{"formula": "strontium yttrium tantalate", "sg": "P2₁/c, No. 14", "xc": "r2SCAN", "hole effective mass along a [mₑ]": 5.6, "out-of-plane hole effective mass (⊥ ab) [mₑ]": 6.9, "b-axis hole effective mass [mₑ]": 8.6}
{"formula": "demicheleite-(I) (bismuth thioiodide)", "xc": "r2SCAN+rVV10", "hole mass parallel to the c-axis [mₑ]": 0.89, "b-axis hole effective mass [mₑ]": 1.4, "hole effective mass along a [mₑ]": 1.8}
{"formula": "CaLuF5", "sg": "C2/c", "xc": "r2SCAN", "hole effective mass at 19° from [101] [mₑ]": 11, "hole effective mass at 3° from [101̄] [mₑ]": 37}
{"formula": "C6H8CdN10S2", "sg": "P21/c", "xc": "r2SCAN+rVV10", "b-axis hole effective mass [mₑ]": 3.7, "hole mass parallel to the c-axis [mₑ]": 4.1, "hole effective mass along a* [mₑ]": 38}
{"formula": "Mg₈V₅O₁₆", "sg": "P1, No. 1", "xc": "r2SCAN+U", "hole effective mass along [11̄0] [mₑ]": 40}
{"formula": "rubidium pentafluoroantimonate(III)", "sg": "Cmcm, No. 63", "xc": "r2SCAN", "hole mass parallel to the c-axis [mₑ]": 6.2, "b-axis hole effective mass [mₑ]": 14, "hole effective mass along a [mₑ]": 44}
{"formula": "Sr₂BiGaSe₅", "sg": "Cmc2₁, No. 36", "xc": "r2SCAN+rVV10", "hole effective mass along a [mₑ]": 0.54, "hole mass parallel to the c-axis [mₑ]": 0.66, "b-axis hole effective mass [mₑ]": 1.6}
{"formula": "C₁₂H₁₃Br₂OP", "sg": "Cc, No. 9", "xc": "r2SCAN+rVV10", "hole effective mass at 6° from [101̄] [mₑ]": 5.7, "hole effective mass at 9° from [101] [mₑ]": 28, "b-axis hole effective mass [mₑ]": 36}
{"formula": "Tl₂MnBrCl₃", "sg": "Immm, No. 71", "xc": "r2SCAN+U+rVV10", "hole mass parallel to the c-axis [mₑ]": 1.6, "b-axis hole effective mass [mₑ]": 3.4, "hole effective mass along a [mₑ]": 4.1}
{"formula": "Mn₂Fe₃Cr(PO₄)₆", "sg": "P1, No. 1", "xc": "r2SCAN+U", "hole effective mass at 3° from [11̄0] [mₑ]": 1.2, "hole effective mass at 4° from [110] [mₑ]": 5.5, "effective mass of holes at 5° to the ab-plane normal [mₑ]": 31}
{"formula": "Cs₃Pm(PO₄)₂", "sg": "P3̄m1, No. 164", "xc": "r2SCAN", "hole effective mass in the ab plane [mₑ]": 9.6, "hole mass parallel to the c-axis [mₑ]": 5.4}
{"formula": "CaCF", "sg": "C2/m, No. 12", "xc": "r2SCAN", "hole eff. mass (5° from a) [mₑ]": 8.8, "b-axis hole effective mass [mₑ]": 10}
{"formula": "Sr₂BeSi₂O₇", "sg": "P4̄2₁m, No. 113", "xc": "r2SCAN", "hole effective mass in the ab plane [mₑ]": 3.8, "hole mass parallel to the c-axis [mₑ]": 13}
{"formula": "Cm₂GeBr₂", "sg": "P3̄m1, No. 164", "xc": "r2SCAN+rVV10", "hole effective mass in the ab plane [mₑ]": 1.0, "hole mass parallel to the c-axis [mₑ]": 24}
{"formula": "CsSCN", "sg": "Pnma", "xc": "r2SCAN+rVV10", "hole effective mass along a [mₑ]": 2.0, "hole mass parallel to the c-axis [mₑ]": 8.2}
{"formula": "RbLiRuO₄", "sg": "P6₃, No. 173", "xc": "r2SCAN", "hole effective mass in the ab plane [mₑ]": 18}